DFT results

Compound & Symmetry & Theory & Remark & Result \\
\hline
Ta$_{12}$AlSi$_{5}$C$_{6}$ & P$\bar{6}$2m & OFR2 & doubtful: it includes the strain energy of another functional's geometry & E$_{form}$ -0.6 eV per atom \\
Al$_{2}$SnN & P6$_{3}$/mmc & DFT (r2SCAN) & - & volume 15 Å³ per atom \\